DFT results

terbium magnesium selenide (Tb<sub>2</sub>MgSe<sub>4</sub>) (space group Fd-3m)
functional: DFT (r2SCAN)
lattice thermal conductivity along a at 300 K by the Boltzmann equation in r2SCAN: 4.72 W/(m K)
lattice thermal conductivity along b at 300 K by the Boltzmann equation in r2SCAN: 4.72 W/(m K)
lattice thermal conductivity along c at 300 K by the Boltzmann equation in r2SCAN: 4.72 W/(m K)
free path beyond which half of the heat is carried at 300 K by the Boltzmann equation in r2SCAN: 111.5 nm
mean lattice thermal conductivity with one isotope of each element at 300 K by the Boltzmann equation in r2SCAN: 4.78 W/(m K)
share of the heat-carrying phonons' scattering that is by four-phonon collisions at 300 K by the Boltzmann equation in r2SCAN: 11.0 %

thallium titanium oxide (Tl<sub>2</sub>TiO<sub>3</sub>) (space group Pnma)
functional: DFT (r2SCAN)
lattice thermal conductivity along a at 300 K by the Boltzmann equation in r2SCAN: 0.82 W/(m K)
lattice thermal conductivity along b at 300 K by the Boltzmann equation in r2SCAN: 1.49 W/(m K)
lattice thermal conductivity along c at 300 K by the Boltzmann equation in r2SCAN: 0.82 W/(m K)
free path beyond which half of the heat is carried at 300 K by the Boltzmann equation in r2SCAN: 5.0 nm
mean lattice thermal conductivity with one isotope of each element at 300 K by the Boltzmann equation in r2SCAN: 1.05 W/(m K)
share of the heat-carrying phonons' scattering that is by four-phonon collisions at 300 K by the Boltzmann equation in r2SCAN: 18.0 %

zinc scandium gallium oxide (ZnScGaO<sub>4</sub>) (space group R3m)
functional: DFT (r2SCAN)
lattice thermal conductivity along a at 300 K by the Boltzmann equation in r2SCAN: 16.94 W/(m K)
lattice thermal conductivity along b at 300 K by the Boltzmann equation in r2SCAN: 16.94 W/(m K)
lattice thermal conductivity along c at 300 K by the Boltzmann equation in r2SCAN: 9.91 W/(m K)
free path beyond which half of the heat is carried at 300 K by the Boltzmann equation in r2SCAN: 73.3 nm
mean lattice thermal conductivity with one isotope of each element at 300 K by the Boltzmann equation in r2SCAN: 14.88 W/(m K)
share of the heat-carrying phonons' scattering that is by four-phonon collisions at 300 K by the Boltzmann equation in r2SCAN: 6.7 %

brownmillerite Al<sub>2</sub>Ca<sub>2</sub>O<sub>5</sub>
functional: DFT (r2SCAN)
lattice thermal conductivity along a at 300 K by the Boltzmann equation in r2SCAN: 4.70 W/(m K)
lattice thermal conductivity along b at 300 K by the Boltzmann equation in r2SCAN: 5.43 W/(m K)
lattice thermal conductivity along c at 300 K by the Boltzmann equation in r2SCAN: 6.24 W/(m K)
free path beyond which half of the heat is carried at 300 K by the Boltzmann equation in r2SCAN: 33.1 nm
mean lattice thermal conductivity with one isotope of each element at 300 K by the Boltzmann equation in r2SCAN: 5.47 W/(m K)
share of the heat-carrying phonons' scattering that is by four-phonon collisions at 300 K by the Boltzmann equation in r2SCAN: 10.2 %

BiO<sub>6</sub>SbW (space group C2)
functional: DFT (r2SCAN)
lattice thermal conductivity along a at 300 K by the Boltzmann equation in r2SCAN: 1.59 W/(m K)
lattice thermal conductivity along b at 300 K by the Boltzmann equation in r2SCAN: 3.02 W/(m K)
lattice thermal conductivity along c at 300 K by the Boltzmann equation in r2SCAN: 3.70 W/(m K)
free path beyond which half of the heat is carried at 300 K by the Boltzmann equation in r2SCAN: 5.4 nm
mean lattice thermal conductivity with one isotope of each element at 300 K by the Boltzmann equation in r2SCAN: 2.77 W/(m K)
share of the heat-carrying phonons' scattering that is by four-phonon collisions at 300 K by the Boltzmann equation in r2SCAN: 11.4 %

ilmenite-type CdGeO<sub>3</sub>
functional: DFT (r2SCAN)
lattice thermal conductivity along a at 300 K by the Boltzmann equation in r2SCAN: 9.61 W/(m K)
lattice thermal conductivity along b at 300 K by the Boltzmann equation in r2SCAN: 9.61 W/(m K)
lattice thermal conductivity along c at 300 K by the Boltzmann equation in r2SCAN: 7.35 W/(m K)
free path beyond which half of the heat is carried at 300 K by the Boltzmann equation in r2SCAN: 61.0 nm
mean lattice thermal conductivity with one isotope of each element at 300 K by the Boltzmann equation in r2SCAN: 9.00 W/(m K)
share of the heat-carrying phonons' scattering that is by four-phonon collisions at 300 K by the Boltzmann equation in r2SCAN: 6.0 %

GaPSi (space group Imm2)
functional: r²SCAN+rVV10
lattice thermal conductivity along a at 300 K by the Boltzmann equation in r2SCAN: 54.12 W/(m K)
lattice thermal conductivity along b at 300 K by the Boltzmann equation in r2SCAN: 47.74 W/(m K)
lattice thermal conductivity along c at 300 K by the Boltzmann equation in r2SCAN: 47.16 W/(m K)
free path beyond which half of the heat is carried at 300 K by the Boltzmann equation in r2SCAN: 678.2 nm
mean lattice thermal conductivity with one isotope of each element at 300 K by the Boltzmann equation in r2SCAN: 51.13 W/(m K)
share of the heat-carrying phonons' scattering that is by four-phonon collisions at 300 K by the Boltzmann equation in r2SCAN: 5.8 %

Mg2AsN3 (space group Cmc21)
functional: DFT (r2SCAN)
lattice thermal conductivity along a at 300 K by the Boltzmann equation in r2SCAN: 39.51 W/(m K)
lattice thermal conductivity along b at 300 K by the Boltzmann equation in r2SCAN: 41.17 W/(m K)
lattice thermal conductivity along c at 300 K by the Boltzmann equation in r2SCAN: 49.04 W/(m K)
free path beyond which half of the heat is carried at 300 K by the Boltzmann equation in r2SCAN: 136.9 nm
mean lattice thermal conductivity with one isotope of each element at 300 K by the Boltzmann equation in r2SCAN: 44.46 W/(m K)
share of the heat-carrying phonons' scattering that is by four-phonon collisions at 300 K by the Boltzmann equation in r2SCAN: 2.3 %